{"compound": "Rb2CaThO4", "space_group": "P2/m", "system": "+1.2% biaxial strain in the (010) plane", "method": "MS1", "calculated direct band gap [eV]": 3.723}
{"compound": "Br3Hg2I", "space_group": "Cm", "method": "BEEF-vdW", "E_form [eV/atom]": -0.55}
{"compound": "2H-Te2W", "system": "+1% uniaxial strain along [0001]", "method": "r2SCAN+rVV10", "minimum optical phonon frequency ω_min at the Γ point (imaginary modes negative) [cm⁻¹]": 19.87, "orientation-averaged phonon thermal conductivity at 300 K [W/(m·K)]": 17.44, "in-plane (⊥ c) lattice thermal conductivity at 300 K [W/(m·K)]": 25.26, "c-axis lattice thermal conductivity at 300 K [W/(m·K)]": 1.815, "orientation-averaged phonon thermal conductivity at 300 K for isotopically pure material [W/(m·K)]": 17.97}
{"compound": "LiRuF6", "space_group": "P312", "system": "-1.2% biaxial strain in the (0001) plane", "method": "HSE06", "length of lattice vector a [Å]": 4.894, "c [Å]": 4.680, "crystallographic density D_x [g/cm^3]": 3.798, "average nearest-neighbor distance [Å]": 1.883, "minimum distance from Ru to its nearest neighbors [Å]": 1.854, "largest Ru–ligand distance in the first coordination shell [Å]": 1.854}
{"compound": "Zr3Ga", "space_group": "P63/mmc", "method": "PET-OMAD-S (machine-learned potential)", "E_form [eV/atom]": -0.34}
{"compound": "Sr3Ga3Ge2SbO14", "space_group": "P321", "system": "-1.5% biaxial strain in the (0001) plane", "method": "r²SCAN", "remark": "without LO-TO splitting", "top zone-centre optical mode [cm⁻¹]": 847}
{"compound": "CdKLiTe2", "space_group": "I-4m2", "method": "PET-OMAD-S (machine-learned potential)", "E_form [eV/atom]": -0.83}
{"compound": "Cu3TaS3Te", "space_group": "R3m", "method": "evGW0@PBEsol", "remark": "doubtful: the step to a band edge, which was taken from another method's bands, may not hold here", "calculated direct band gap [eV]": 3.159}
{"compound": "Cr2MnMo3V6", "space_group": "Cmmm", "method": "HSE12s+SOC", "calculated energy gap [eV]": 0.00}
{"compound": "Cu4YZn2", "space_group": "I4/mmm", "method": "TM", "calculated energy gap [eV]": 0.00}
{"compound": "Bi2O7Sr2", "space_group": "Imma", "system": "-2.4% uniaxial strain along [001], other dimensions held", "method": "HSE06", "minimum optical phonon frequency ω_min at the Γ point (imaginary modes negative) [cm⁻¹]": 57.61}
{"compound": "Ti3Ru2Ga", "space_group": "P4/mmm", "method": "PBEsol", "calculated energy gap [eV]": 0.00}
{"compound": "KLiSbTl", "space_group": "R3m", "method": "AM05", "G_H [GPa]": 8.49, "Hill-averaged Young's modulus [GPa]": 21.66, "c11 [GPa]": 37.34, "c12 [GPa]": 12.78, "c13 [GPa]": 9.55}
{"compound": "BaCsF3", "space_group": "R3c", "method": "PBEsol", "bulk modulus [GPa]": 31}
{"compound": "B3AlAsSb3", "space_group": "P3m1", "method": "r²SCAN", "average volume per atom [A^3/atom]": 19.4}
{"compound": "Au2Br3IK6", "space_group": "C2", "method": "PBEsol", "electron effective mass m* [m0]": 0.88}
{"compound": "In2PSb", "space_group": "Cm", "method": "PBEsol", "polycrystalline shear wave velocity [km s⁻¹]": 2.168, "elastic-constant Debye temperature T_D [K]": 232.7}
{"compound": "Ga2Se2Te", "space_group": "R-3m", "method": "HSE06", "calculated energy gap [eV]": 0.00}
{"compound": "CHf2N3V2", "space_group": "Cmmm", "method": "r²SCAN", "λ": 0.617, "conduction-electron mean free path at 300 K [nm]": 3.330}
{"compound": "Au", "space_group": "R-3m", "experiment": "Au (Fm-3m): Young's modulus 78 GPa (293 K), longitudinal speed of sound 3200 m/s (298 K, approximate typical value), transverse speed of sound 1220 m/s; Au (fcc, Fm-3m): shear modulus 27.9 GPa; Au (phase not stated): Poisson's ratio 0.42 (298 K, 99.8% purity)", "method": "PET-OMAD-S (machine-learned potential)", "G_H [GPa]": 23.37, "Hill-averaged Young's modulus [GPa]": 66.89, "energy relative to fcc [meV/atom]": 3.59, "ν (Hill average)": 0.431, "polycrystalline longitudinal elastic wave velocity v_l [km s⁻¹]": 3.162, "polycrystalline shear wave velocity [km s⁻¹]": 1.101}
{"compound": "CsPbSb", "space_group": "R3m", "method": "r²SCAN", "minimum optical phonon frequency ω_min at the Γ point (imaginary modes negative) [cm⁻¹]": 48.58, "orientation-averaged phonon thermal conductivity at 300 K [W/(m·K)]": 1.101, "in-plane (⊥ c) lattice thermal conductivity at 300 K [W/(m·K)]": 1.078, "c-axis lattice thermal conductivity at 300 K [W/(m·K)]": 1.148, "orientation-averaged phonon thermal conductivity at 300 K for isotopically pure material [W/(m·K)]": 1.102}
{"compound": "BaAg2Sn2", "space_group": "I4/mmm", "method": "PBEsol", "remark": "without LO-TO splitting", "top zone-centre optical mode [cm⁻¹]": 155}
{"compound": "O2RbY", "space_group": "P63/mmc", "method": "PET-OMat-S (machine-learned potential)", "minimum optical phonon frequency ω_min at the Γ point (imaginary modes negative) [cm⁻¹]": 47.32, "orientation-averaged phonon thermal conductivity at 300 K [W/(m·K)]": 6.048, "in-plane (⊥ c) lattice thermal conductivity at 300 K [W/(m·K)]": 6.940, "c-axis lattice thermal conductivity at 300 K [W/(m·K)]": 4.264, "orientation-averaged phonon thermal conductivity at 300 K for isotopically pure material [W/(m·K)]": 6.093}
{"compound": "GeNaSb", "space_group": "R3m", "method": "HSE06", "calculated energy gap [eV]": 0.33}